{"compound": "Sc5Bi", "space_group": "Cmmm", "system": "(100) surface, 6.7 Å film", "method": "r²SCAN", "E_surf [J/m^2]": 1.06}
{"compound": "orthorhombic BeSiN2", "space_group": "Pna21", "system": "(100) surface, 12.4 Å film", "method": "WC", "remark": "doubtful: it includes the strain energy of another functional's geometry", "E_surf [J/m^2]": 2.79}
{"compound": "CaCuLaTe3", "space_group": "P21/m, No. 11", "system": "(010)-oriented surface, 4.3 Å thick", "method": "HSE03", "remark": "doubtful: it includes the strain energy of another functional's geometry", "E_surf [J/m^2]": 0.39}
{"compound": "InAlS2", "space_group": "C2/m", "system": "(110) surface, 15.2 Å film", "method": "HSE06", "remark": "doubtful: it includes the strain energy of another functional's geometry", "E_surf [J/m^2]": 0.62}
{"compound": "Ca3Mg4", "space_group": "P63/m, No. 176", "system": "(10-10)-oriented surface, 8.1 Å thick", "method": "r²SCAN+D3(BJ)", "E_surf [J/m^2]": 0.72}
{"compound": "CdK2SiTe4", "space_group": "I-42m, No. 121", "system": "(100)-oriented surface, 12.7 Å thick", "method": "PET-OMAD-S (machine-learned potential)", "E_surf [J/m^2]": 0.17}
{"compound": "Fe6Ni5Pd", "space_group": "Cmmm, No. 65", "system": "(010)-oriented surface, 10.6 Å thick", "method": "EAM (force field)", "E_surf [J/m^2]": 1.71}
{"compound": "BiIn", "space_group": "P-6m2, No. 187", "system": "(11-20)-oriented surface, 8.6 Å thick", "method": "optPBE-vdW", "remark": "doubtful: it includes the strain energy of another functional's geometry", "E_surf [J/m^2]": 0.40}
{"compound": "Ag3Au2", "space_group": "R-3m, No. 166", "system": "(10-11)-oriented surface, 9.9 Å thick", "method": "SCAN+rVV10", "remark": "doubtful: it includes the strain energy of another functional's geometry", "E_surf [J/m^2]": 1.30}
{"compound": "GeHf3Si2Ti3", "space_group": "P-62m, No. 189", "system": "(10-10)-oriented surface, 12.1 Å thick", "method": "PET-MAD-S 1.6 (machine-learned potential)", "E_surf [J/m^2]": 2.40}
{"compound": "CuGeSc", "space_group": "P-62m, No. 189", "system": "(10-10)-oriented surface, 11.1 Å thick", "method": "vdW-DF", "remark": "doubtful: it includes the strain energy of another functional's geometry", "E_surf [J/m^2]": 1.61}
{"compound": "BaCaCuO3", "space_group": "C2/m, No. 12", "system": "(100)-oriented surface, 12.4 Å thick", "method": "r²SCAN", "E_surf [J/m^2]": 0.61}
{"compound": "KO3Ru", "space_group": "R-3m, No. 166", "system": "(10-11)-oriented surface, 4.5 Å thick", "method": "r²SCAN", "E_surf [J/m^2]": 0.47}
{"compound": "ordered Sr0.2Ca0.8O", "space_group": "C2/m, No. 12", "system": "(010)-oriented surface, 6.8 Å thick", "method": "rigid-ion Morse (force field)", "E_surf [J/m^2]": 1.35}
{"compound": "ordered In0.25Al0.75As", "space_group": "P3m1, No. 156", "system": "(11-20)-oriented surface, 4.1 Å thick", "method": "PBEsol", "E_surf [J/m^2]": 0.58}
{"compound": "L12 Rh3Ta", "space_group": "Pm-3m, No. 221", "system": "(111)-oriented surface, 11.1 Å thick", "method": "PET-MAD-S 1.6 (machine-learned potential)", "E_surf [J/m^2]": 2.64}
{"compound": "V", "space_group": "Fd-3m, No. 227", "system": "(001)-oriented surface, 8.0 Å thick", "method": "PBEsol", "E_surf [J/m^2]": 2.93, "experimental value": "V (bcc, Im-3m): mean surface energy = 2.5 J/m²"}
{"compound": "GeMnNi4", "space_group": "C2/m, No. 12", "system": "(100)-oriented surface, 11.2 Å thick", "method": "HSEsol", "remark": "doubtful: it includes the strain energy of another functional's geometry", "E_surf [J/m^2]": 1.92}
{"compound": "Al2CuNi2", "space_group": "R3m, No. 160", "system": "(11-20)-oriented surface, 6.7 Å thick", "method": "HSE03", "remark": "doubtful: it includes the strain energy of another functional's geometry", "E_surf [J/m^2]": 1.60}
{"compound": "CaIn7Pd2", "space_group": "I4/mmm, No. 139", "system": "(100)-oriented surface, 6.9 Å thick", "method": "r²SCAN", "E_surf [J/m^2]": 0.78}
{"compound": "NbO", "space_group": "Pm-3m", "system": "(110) surface, 3.9 Å film", "method": "PBEsol", "E_surf [J/m^2]": 2.93}
{"compound": "YHf2Zr3N6", "space_group": "C2/m", "system": "(100) surface, 6.9 Å film", "method": "r²SCAN", "E_surf [J/m^2]": 1.68}
{"compound": "Ba2Ca4Sr3", "space_group": "C2/m, No. 12", "system": "(001)-oriented surface, 8.6 Å thick", "method": "MACE-MPA-0 (machine-learned potential)", "E_surf [J/m^2]": 0.35}
{"compound": "ordered Mg0.2Zn0.8O", "space_group": "Immm, No. 71", "system": "(010)-oriented surface, 6.4 Å thick", "method": "PBEsol", "E_surf [J/m^2]": 0.81}